Simulation summary

PBE0 predicts that the Sr–Sr complex (SrHf–SrHf) in monoclinic HfO2 (remark: the host may rearrange around Sr_Hf–Sr_Hf(0); the host may rearrange around Sr_Hf(0)) has a pairing energy (Sr_Hf^{0} + Sr_Hf^{0} ⇌ (Sr_Hf–Sr_Hf)^{0}, isolated defects minus complex) of 1.35 eV.